Computed values

| Crystal | System | Functional | Remark | Result |
|---|---|---|---|---|
| amorphous Ta2O5 with 4.7 OH per nm² | reaction O-H* + Hf(NMe2)4 → O-Hf(NMe2)3* + HNMe2 (Hf(NMe2)4 = tetrakis(dimethylamido)hafnium) at a full inhibitor layer of butanethiol (bound by BuSH + OH* → C4H9S* + H2O; 3.1 per nm²), 1.27 nm² cell | optB88-vdW//r2SCAN+rVV10 | not checked against measurements; one patch of a glass that a learned potential made; the slab has a lower form | ΔE, separated reactants → adsorbed products -1.98 eV; reaction energy from the separated reactants to the separated products -1.54 eV |
| bond scission of adsorbed SiHF$_{2}$ that gives SiF$_{2}$* and H* on molybdenum (110) | - | optB88-vdW//rev-vdW-DF2 | not checked against measurements | reaction energy for separately adsorbed reactants and products -0.09 eV |
| dissociation of adsorbed Si$_{2}$Cl$_{6}$ into 2 adsorbed SiCl$_{3}$ on the Si-terminated CoSi$_{2}$(111) surface | - | rev-vdW-DF2 | not checked against measurements | reaction energy for separately adsorbed reactants and products -1.73 eV |
| fragmentation of adsorbed Si$_{3}$H$_{8}$ into SiH$_{3}$SiH$_{2}$ and SiH$_{3}$ adspecies on Si-terminated t-WSi$_{2}$(112) | - | RPBE//rev-vdW-DF2 | not checked against measurements | reaction energy for separately adsorbed reactants and products -1.44 eV |